When four-coordinate vacancy next to Ti in HfO2 (Δμ(O) = −4 eV) is calculated with VASP (HSE06 single points, Freysoldt), the relaxation energy of the first electron is 1.20 eV and the optical depth of the first electron is 3.54 eV.
When lone Ti in Y2O3 at Δμ(O) = −2 eV is calculated with our DFT code (r²SCAN, Freysoldt), the relaxation energy of the first electron is 0.960 eV, the optical depth of the first electron is 2.27 eV and the binding energy is 0.000 eV.